Simulation summary

ScGeSe [P-3m1]
functional: HSE06+D3
magnetization M: 0.00 μB/atom

ordered CdSe0.25S0.75 [Pm-3m]
functional: r2SCAN+rVV10
magnetization M: 0.00 μB/atom

Mg2In3 [Cmmm]
functional: r2SCAN+rVV10
magnetization M: 0.00 μB/atom

Na2MgO2 [Immm]
functional: DFT-r2SCAN
magnetization M: 0.00 μB/atom

Na3AgGeNb2TeO12 [C2]
functional: DFT-r2SCAN
magnetization M: 0.00 μB/atom

Ti2Pt2C [P-3m1]
functional: DFT-r2SCAN
magnetization M: 0.00 μB/atom

BaSr3Ge2 [P21/m]
functional: DFT-r2SCAN
magnetization M: 0.00 μB/atom

Li3Al3Sb2Te2Br2 [P-4m2]
functional: r2SCAN+rVV10
magnetization M: 0.00 μB/atom

TiB3O6 [C2/m]
functional: DFT-r2SCAN
magnetization M: 0.00 μB/atom

Hf6Hg4Bi2N3 [C2/m]
functional: DFT-r2SCAN
magnetization M: 0.00 μB/atom

Y2Rh2Si [C2/c]
functional: DFT-r2SCAN
magnetization M: 0.00 μB/atom

NbMo5Si2 [P-4m2]
functional: DFT-r2SCAN
magnetization M: 0.00 μB/atom

cubic perovskite RbNbO3
functional: DFT-PBEsol
magnetization M: 0.00 μB/atom

CaHf3N4 [Cmmm]
functional: DFT-PBEsol
magnetization M: 0.00 μB/atom

Cd2Al2C [R-3m]
functional: DFT-r2SCAN
magnetization M: 0.00 μB/atom

LiTlSe2 [I-42d]
functional: DFT-r2SCAN
magnetization M: 0.00 μB/atom

YHf2N2 [R-3m]
functional: DFT-r2SCAN
magnetization M: 0.00 μB/atom

Y6WO12 [R-3]
functional: DFT-HSE06
magnetization M: 0.00 μB/atom

EuBi11O11(SO3)6F [P1]
functional: HSEsol
remark: the magnetic order is undecided
magnetization M: 0.15 μB/atom

alpha-VTeO4 [P2_1/c]
functional: r2SCAN+D4
remark: the magnetic order is undecided
magnetization M: 0.17 μB/atom

TiNi2Rh [P4/mmm]
functional: DFT-r2SCAN
magnetization M: 0.18 μB/atom

BeAu2O3(OH)F [Cmcm]
functional: r2SCAN+rVV10
magnetization M: 0.00 μB/atom

HfMoSi [Pnma]
functional: DFT-r2SCAN
magnetization M: 0.00 μB/atom

CuAu6In2 [P-62m]
functional: DFT-PBEsol
magnetization M: 0.00 μB/atom

K2PdSi5S12 [C2/m]
functional: DFT-r2SCAN
magnetization M: 0.00 μB/atom

Ba2BiAlO6 [Fm-3m]
functional: DFT-r2SCAN
magnetization M: 0.00 μB/atom

Sr5V3O13 [P-6]
functional: r2SCAN+U
magnetization M: 0.00 μB/atom

RbAgGeF6 [P63mc]
functional: DFT-HSE06
magnetization M: 0.00 μB/atom

TlGaCl6 [P2_12_12]
functional: r2SCAN+rVV10
magnetization M: 0.00 μB/atom

CsSc13Ti6S32 [P2/m]
functional: r2SCAN+rVV10
magnetization M: 0.00 μB/atom

CaN8 [Im-3m]
functional: DFT-r2SCAN
magnetization M: 0.00 μB/atom

AcVO4 [Pnma]
functional: r2SCAN+rVV10
magnetization M: 0.00 μB/atom